formula & space group & method & remark & E$_{form}$ [eV/atom] \\
\hline
triclinic MoNa$_4$N$_2$O$_2$ & P$\bar{1}$ & GAM & doubtful: it includes the strain energy of another functional's geometry & -0.9 \\
orthorhombic MgCa$_2$PAs & Cmc2$_1$ & rVV10 & doubtful: it includes the strain energy of another functional's geometry & -1.1 \\
orthorhombic Zn$_{12}$RuFe$_3$ & Amm2 & PET-OMat-S (machine-learned potential) & not the ground state & 0.0 \\
tetragonal Al$_2$Te$_2$Se & I4$_1$md & PBEsol & - & -0.5 \\
VP4 & C2/m & MACE-MPA-0 (machine-learned potential) & - & -0.4 \\
CaCrMoO6 & #8 & r2SCAN & doubtful & -2.4 \\
triclinic Sn$_2$W$_4$Te$_7$SSe$_4$ & P1 & r²SCAN+rVV10 & doubtful: it includes the strain energy of another functional's geometry & -0.1 \\
tetragonal CoRu$_3$Sc$_4$ & I4/mmm & HSE06 & doubtful: it includes the strain energy of another functional's geometry & -0.6 \\
trigonal Zn$_2$Ag$_2$SrBa & P$\bar{3}$m1 & r²SCAN+SOC & doubtful: it includes the strain energy of another functional's geometry & -0.3 \\
monoclinic CdNa$_2$SiSeS$_3$ & Cm & r2SCAN & - & -1.0 \\
tetragonal SnHf$_3$Te$_4$ & I4mm & r²SCAN+rVV10 & - & -0.5 \\
orthorhombic Pd$_4$Fr$_8$SbAs$_3$ & Imm2 & PBEsol & - & -0.3 \\